DFT (r2SCAN) run on Sc2InN [P6_3/mmc] finished: theoretical density = 5.298 g/cc, mean NN distance = 2.461 Å, lattice parameter a = 3.269 Å, c-axis lattice parameter = 14.82 Å, mean distance between the scandium site and the 3 closest atoms = 2.237 Å
DFT-PBEsol run on GeN3Cl [P2_1/m] finished: theoretical density = 2.974 g/cc, mean NN distance = 1.624 Å, lattice parameter a = 5.724 Å, lattice constant b = 3.612 Å, c-axis lattice parameter = 8.138 Å, conventional unit-cell parameter β = 94.93 degrees
hybrid DFT (HSE06) run on Mg8SeSTe6 [Pm] finished: theoretical density = 3.567 g/cc, mean NN distance = 2.627 Å, lattice parameter a = 7.233 Å, lattice constant b = 8.926 Å, c-axis lattice parameter = 7.723 Å, conventional unit-cell parameter β = 90.01 degrees
DFT (r2SCAN) run on Hf2TaVC4 [Cmmm] finished: theoretical density = 11.72 g/cc, mean NN distance = 2.229 Å, lattice parameter a = 6.347 Å, lattice constant b = 8.938 Å, c-axis lattice parameter = 3.181 Å, mean distance between the vanadium site and the 6 closest atoms = 2.225 Å
DFT (r2SCAN) run on CoGe2 [Fm-3m] finished: theoretical density = 7.718 g/cc, mean NN distance = 2.425 Å, lattice parameter a = 5.601 Å, minimum Co–neighbor distance d_min = 2.425 Å; vs experiment: CoGe2 (face-centered orthorhombic): density 7.5 g/cm³
DFT (r2SCAN) run on Nb3Sb [Pm-3n], +2.4% equibiaxial strain in (110) finished: theoretical density = 8.788 g/cc, mean NN distance = 2.726 Å, min. Nb–1NN distance = 2.631 Å, longest center-to-vertex distance in the Nb coordination polyhedron = 3.319 Å, strain component in the direction normal to (110) = -1.984 %; vs experiment: unstrained Nb3Sb (β-W, Pm-3n): density 9.126 g/cm³
DFT (r2SCAN) run on CaYAg2Ga4 [Amm2] finished: theoretical density = 6.611 g/cc, mean NN distance = 2.733 Å, lattice parameter a = 6.635 Å, lattice constant b = 4.552 Å, c-axis lattice parameter = 10.37 Å, Ag-site bond distance averaged over the first neighbor shell = 2.931 Å
DFT-PBEsol run on InSc2N3 [I-4m2] finished: theoretical density = 4.667 g/cc, mean NN distance = 2.104 Å, lattice parameter a = 3.481 Å, c-axis lattice parameter = 14.49 Å, mean distance between the scandium site and the 4 closest atoms = 2.096 Å
HSE06+D3 run on lithium iodide [P-3m1] finished: theoretical density = 3.414 g/cc, mean NN distance = 2.735 Å, lattice parameter a = 4.609 Å, c-axis lattice parameter = 7.076 Å, mean distance between the lithium site and the 7 closest atoms = 3.050 Å; vs experiment: LiI (Fm-3m): density 4016 kg/m³
DFT-PBEsol run on Sr2ZnGa3 [Cm] finished: theoretical density = 5.497 g/cc, mean NN distance = 2.824 Å, lattice parameter a = 10.86 Å, lattice constant b = 4.592 Å, c-axis lattice parameter = 7.638 Å, conventional unit-cell parameter β = 134.5 degrees
DFT-PBEsol run on HfTiCN [P2/m] finished: theoretical density = 9.764 g/cc, mean NN distance = 2.185 Å, lattice parameter a = 5.384 Å, lattice constant b = 3.125 Å, c-axis lattice parameter = 5.413 Å, conventional unit-cell parameter β = 109.5 degrees
DFT (r2SCAN) run on Hf2TaC3 [I4/mmm] finished: theoretical density = 13.28 g/cc, mean NN distance = 2.254 Å, lattice parameter a = 3.238 Å, c-axis lattice parameter = 13.69 Å, mean distance between the tantalum site and the 6 closest atoms = 2.271 Å
DFT (r2SCAN) run on GaSeS [Pmna] finished: theoretical density = 4.098 g/cc, mean NN distance = 2.313 Å, lattice parameter a = 6.190 Å, lattice constant b = 4.918 Å, c-axis lattice parameter = 9.623 Å, mean distance between the gallium site and the 5 closest atoms = 2.475 Å
DFT (r2SCAN) run on Na3ReO4 [I-42m] finished: theoretical density = 4.735 g/cc, mean NN distance = 2.016 Å, lattice parameter a = 5.644 Å, c-axis lattice parameter = 7.028 Å, mean distance between the sodium site and the 4 closest atoms = 2.351 Å
DFT (r2SCAN) run on NaAuBaTe2 [P2/c] finished: theoretical density = 5.629 g/cc, mean NN distance = 2.887 Å, lattice parameter a = 7.917 Å, lattice constant b = 5.312 Å, c-axis lattice parameter = 8.912 Å, conventional unit-cell parameter β = 105.4 degrees
DFT (r2SCAN) run on Ti2TaNbCu8 [C2/m] finished: theoretical density = 9.200 g/cc, mean NN distance = 2.477 Å, lattice parameter a = 8.485 Å, lattice constant b = 5.084 Å, c-axis lattice parameter = 8.483 Å, conventional unit-cell parameter β = 120.0 degrees